Computed values

According to r2SCAN, GaAl2TiO6 (R3, rhombohedral) (remark: doubtful: it includes the strain energy of another functional's geometry) has an energy relative to the composition-weighted average of TiAl3O6 and TiGa3O6 in their R3 forms of 7.535 meV/atom.